ZnMn2Te4 (Fd-3m): calculated and measured properties

Lattice constant a. Calculations give 11.49 Å with DFT (PBE). In the lab it is 11 Å (spinel, sample contains ZnTe and unknown impurity, X-ray diffraction).